r2SCAN+U gives monoclinic Ni₁₂CuCa₇O₃₂ (space group Cm, No. 8) a modulus of rigidity of 60 GPa and a tensile modulus of 157 GPa.
r²SCAN predicts that monoclinic CrMg₁₆Sr₇O₂₄ (space group Cm, No. 8) has a modulus of rigidity of 72 GPa and a tensile modulus of 180 GPa.
r2SCAN+D4 predicts that orthorhombic GeS (space group Pnma) has a modulus of rigidity of 23 GPa and a tensile modulus of 54 GPa.
r²SCAN gives tetragonal BeFe₂Si (space group I4/mmm, No. 139) a modulus of rigidity of 112 GPa and a tensile modulus of 267 GPa.
r2SCAN+rVV10 predicts that Cu2MoBr6 (space group R-3) has a modulus of rigidity of 4 GPa and a tensile modulus of 12 GPa.
r²SCAN predicts that monoclinic Al₄Fe₅Si (space group C2/m, No. 12) has a modulus of rigidity of 82 GPa and a tensile modulus of 193 GPa.
r2SCAN+rVV10 gives rhombohedral Ir₂La₄Br (space group R3̄m, No. 166) a modulus of rigidity of 16 GPa and a tensile modulus of 42 GPa.
r²SCAN gives SrCaPb (space group Pnma) a modulus of rigidity of 20 GPa and a tensile modulus of 50 GPa.
r2SCAN+rVV10 predicts that monoclinic Ni₃Te₂ (space group P2₁/m, No. 11) has a modulus of rigidity of 36 GPa and a tensile modulus of 94 GPa.
r2SCAN+rVV10 gives cubic ZrSr₆O₈ (space group Fm3̄m, No. 225) a modulus of rigidity of 60 GPa and a tensile modulus of 149 GPa.
r²SCAN gives tetragonal SnZnCu₂S₄ (space group I4̄2m, No. 121) a modulus of rigidity of 32 GPa and a tensile modulus of 84 GPa.
r²SCAN gives orthorhombic Ni₂MgLa (space group Pnma, No. 62) a modulus of rigidity of 23 GPa and a tensile modulus of 63 GPa.
r²SCAN gives tetragonal TaTi₄N₄ (space group I4/m, No. 87) a modulus of rigidity of 161 GPa and a tensile modulus of 402 GPa.
r²SCAN gives orthorhombic Zr₃ScN (space group Pmn2₁, No. 31) a modulus of rigidity of 57 GPa and a tensile modulus of 145 GPa.
r2SCAN+rVV10 gives orthorhombic AlTi₂Ge₃ (space group Amm2, No. 38) a modulus of rigidity of 91 GPa and a tensile modulus of 219 GPa.
r²SCAN gives rhombohedral RaZnC₂O₆ (space group R3̄, No. 148) a modulus of rigidity of 26 GPa and a tensile modulus of 69 GPa.